{"compound": "V2CdBr6", "system": "Ti substituting for V in a sheet, 1 in 10", "method": "r2SCAN", "substitution energy E_sub [eV]": -0.20}
{"compound": "TaMoSi", "space_group": "P-62m, hexagonal", "system": "rhenium atom occupying a molybdenum lattice site, 1 of 9 replaced", "method": "PET-OMat-S (machine-learned potential)", "substitution energy E_sub [eV]": -0.14}
{"compound": "Nb5Si3", "space_group": "Fmmm, orthorhombic", "system": "arsenic atom occupying a silicon lattice site (9-fold site), 1 of 12 replaced", "method": "r²SCAN+SOC", "remark": "doubtful: it includes the strain energy of another functional's geometry", "substitution energy E_sub [eV]": 0.53}
{"compound": "Ba6IrPt2", "space_group": "R-3, rhombohedral", "system": "cobalt atom occupying an iridium lattice site, 1 of 4 replaced", "method": "LDA", "remark": "doubtful: it includes the strain energy of another functional's geometry", "substitution energy E_sub [eV]": 1.67}
{"compound": "Sr3Ni4Sb4", "space_group": "I-42m, tetragonal", "system": "calcium atom occupying a strontium lattice site, 1 of 9 replaced", "method": "LDA", "remark": "doubtful: it includes the strain energy of another functional's geometry", "substitution energy E_sub [eV]": -0.06}
{"compound": "D022 NbPd3", "space_group": "I4/mmm", "system": "Pt substituting for Pd (site 1 of 2), 1 in 27", "method": "HSE06", "substitution energy E_sub [eV]": -0.41}
{"compound": "Pt3Si", "space_group": "Pnma, orthorhombic", "system": "gallium atom occupying a silicon lattice site, 1 of 8 replaced", "method": "N12", "remark": "doubtful: it includes the strain energy of another functional's geometry", "substitution energy E_sub [eV]": 0.49}
{"compound": "BiSbSe2Te", "space_group": "P-1", "system": "Br substituting for Se (next to 2 Bi and 1 Sb), 1 in 12", "method": "HSE06+D3(BJ)", "substitution energy E_sub [eV]": 0.08}
{"compound": "SrRu2Ge2", "space_group": "I4/mmm, tetragonal", "system": "arsenic atom occupying a germanium lattice site, 1 of 10 replaced", "method": "HSE06", "remark": "doubtful: it includes the strain energy of another functional's geometry", "substitution energy E_sub [eV]": -0.66}
{"compound": "Li2SnGeS4", "space_group": "Cm, monoclinic", "system": "gallium atom occupying a tin lattice site, 1 of 4 replaced", "method": "r²SCAN+rVV10", "substitution energy E_sub [eV]": 0.79}
{"compound": "Ge2N2O", "space_group": "Cm, monoclinic", "system": "rhodium atom occupying a germanium lattice site, 1 of 12 replaced", "method": "HSE06", "remark": "doubtful: it includes the strain energy of another functional's geometry", "substitution energy E_sub [eV]": 4.59}
{"compound": "Pb2Sn8Se5Te5", "space_group": "P1", "system": "Sb substituting for Te (site 2 of 5), 1 in 10", "method": "r2SCAN", "substitution energy E_sub [eV]": 0.68}
{"compound": "BaScCuSe3", "space_group": "Cmcm", "system": "I substituting for Se (4-fold site), 1 in 18", "method": "PET-OMAD-S (machine-learned potential)", "substitution energy E_sub [eV]": 1.21}
{"compound": "MgPbSnS3", "space_group": "P3m1, trigonal", "system": "germanium atom occupying a tin lattice site, 1 of 4 replaced", "method": "TM", "remark": "doubtful: it includes the strain energy of another functional's geometry", "substitution energy E_sub [eV]": 0.58}
{"compound": "InAl3B2As6", "space_group": "P1, triclinic", "system": "silicon atom occupying a boron lattice site (site 1 of 2), 1 of 4 replaced", "method": "PET-OMat-S (machine-learned potential)", "substitution energy E_sub [eV]": -1.03}
{"compound": "InAl4P3Sb2", "space_group": "R3m, rhombohedral", "system": "gallium atom occupying an indium lattice site, 1 of 4 replaced", "method": "optB88-vdW", "remark": "doubtful: it includes the strain energy of another functional's geometry", "substitution energy E_sub [eV]": -0.24}